DFT results

| compound | system | method | remark | result |
|---|---|---|---|---|
| a bilayer of SnSSe (S-Sn-Se from the bottom) on PtSe2 sliding from AbC AcB to AbC BaC stacking | sites lettered from the bottom, anions in capitals, strained to a common lattice | DFT (LDA) | not checked against measurements | in-plane lattice constant 3.687 Å |
| bilayer In2S3 in the α-In2Se3 structure, fourfold sides facing inward, on the sliding path from AcBbA BcCaB to AcBbA CaAbC stacking | biaxial strain ε = +4%, site order: bottom to top, uppercase = anion | r2SCAN+rVV10 | not checked against measurements | cell parameter a (kept at the isolated-layer value, including the applied strain) 4.022 Å; lone α-In2Se3-type In2S3 layer potential step magnitude on this lattice 1.552 V; change in the electrostatic potential rise from the vacuum below to the vacuum above -135.8 mV; switchable 2D polarisation (half the magnitude of the change in vertical dipole per unit area) 0.601 pC/m; interlayer binding energy 15.80 meV/Å^2; maximum interlayer shear stress 451 MPa |
| bilayer of MoSiGeN4 (N-Ge-N-Mo-N-Si-N from the bottom) on MoSi2N4 sliding from AbBcBbA BaAcAaB to AbBcBbA CbBaBbC stacking | site order bottom to top, uppercase = anion, coherently strained layers | r2SCAN+rVV10 | not checked against measurements | in-plane lattice constant 2.915 Å; equibiaxial strain in the MoSi2N4 layer 0.85 %; biaxial strain of the MoSiGeN4 (N-Ge-N-Mo-N-Si-N from the bottom) layer -0.91 %; absolute electrostatic potential step across an isolated MoSiGeN4 layer on this lattice 0.579 V; change in the electrostatic potential rise from the vacuum below to the vacuum above -80.8 mV; switchable 2D polarisation (half the magnitude of the change in vertical dipole per unit area) 0.358 pC/m |
| a bilayer of ZrSSe (Se-Zr-S from the bottom) on PtSe2 sliding from AbC AcB to AbC BaC stacking | sites lettered from the bottom, anions in capitals, strained to a common lattice | DFT (LDA) | not checked against measurements | in-plane lattice constant 3.668 Å |
| parallel bilayer of H-WTe2 on ZrS2 sliding from AbC AbA to AbC BcB stacking | site order bottom to top, uppercase = anion, coherently strained layers | optB86b-vdW | not checked against measurements | in-plane lattice constant 3.585 Å |
| WS2 multilayer (6 layers, AbA/BcB/AbA/BcB/CaC/AbA stacking, bottom to top) | site letters run upward through the stack, cations lowercase and anions uppercase | r2SCAN+rVV10 | - | in-plane lattice parameter a constrained to the monolayer value 3.173 Å; out-of-plane potential difference (top minus bottom, in vacuum) -162.9 mV; perpendicular 2D polarization P_⊥ (positive from bottom to top) -1.442 pC/m |
| bilayer GeI2 in antiparallel alignment as it slides from the AbC AcB to the AbC BaC configuration | site letters run upward through the stack, cations lowercase and anions uppercase | r2SCAN+rVV10 | - | in-plane lattice parameter a constrained to the monolayer value 4.221 Å |
| bilayer of PtSSe (S-Pt-Se from the bottom) sliding from AbC AcB to AbC BaC stacking | site letters run upward through the stack, cations lowercase and anions uppercase | optB86b-vdW | not checked against measurements | in-plane lattice parameter a constrained to the monolayer value 3.625 Å; change in the electrostatic potential rise from the vacuum below to the vacuum above -186.3 mV; switchable 2D polarisation (half the magnitude of the change in vertical dipole per unit area) 0.825 pC/m |
| SnSSe (Se-Sn-S from the bottom) on ZrS2 bilayer sliding from AbC AbC to AbC BcA stacking | site order bottom to top, uppercase = anion, coherently strained layers | r2SCAN+rVV10 | not checked against measurements | in-plane lattice constant 3.706 Å; equibiaxial strain in the ZrS2 layer 0.79 %; biaxial strain in the SnSSe layer (Se-Sn-S from the bottom) -0.81 %; absolute electrostatic potential step across an isolated SnSSe layer on this lattice 0.303 V; change in the electrostatic potential rise from the vacuum below to the vacuum above -49.9 mV; switchable 2D polarisation (half the magnitude of the change in vertical dipole per unit area) 0.221 pC/m |